We ran r²SCAN+rVV10 on a (111)-oriented surface of orthorhombic Hg2InBr [#63] (remark: perhaps lowered by a distortion) and found that its surface energy is 0.3 J/m^2.
When orthorhombic CdGaSbTe [#31] is calculated with HSE06, the computed energy band gap is 0.9 eV.